transition-state theory on r2SCAN+rVV10 (no better than guessing on published processes) run on bare Cu(111) vs. methylated amorphous SiO2 standing in for SiOCH, σ(Si-CH3) = 2.8 nm⁻², σ(OH) = 1.4 nm⁻², initial uptake of bis(diethylamino)silane with no inhibitor, precursor pressure of 10 Pa (remark: this method missed its lab check on sticking probabilities; first steps on ideal surfaces, not a film's selectivity; one patch of a glass that a learned potential made; the slab may have a lower form; this approach missed its lab check on selectivity; uptake on Cu(111) may be too high; uptake on SiOCH may be too high) finished: log10 of the uptake rate on Cu(111) over that on SiOCH (150 °C) = 2.1, log10 of the uptake rate on Cu(111) over that on SiOCH (250 °C) = 3.2, log10 of the uptake rate on Cu(111) over that on SiOCH (350 °C) = 3.9